First-principles data

compound; symmetry; theory; remark; formation enthalpy [eV atom⁻¹]
BaSrMgIn; F-43m; MACE-MPA-0 (machine-learned potential); -; -0.25
TiPt; P4/mmm; PBEsol; -; -0.93
Nb₂ZnAl₃; P6₃/mmc; PET-MAD-S 1.6 (machine-learned potential); -; -0.39
Pd₂NiTe₆; P-31m; HSE06; doubtful: it includes the strain energy of another functional's geometry; -0.36
Ti₂CrCo; Fm-3m; MACE-MPA-0 (machine-learned potential); -; -0.19
BeCd₄Te₅; Imm2; mBEEF; doubtful: it includes the strain energy of another functional's geometry; -0.51
Hf₄Mn₂Fe₃Co₃; P-1; PBEsol; -; -0.35
Al5P2AsSb2; Imm2; PBEsol+D3; doubtful: it includes the strain energy of another functional's geometry; -0.32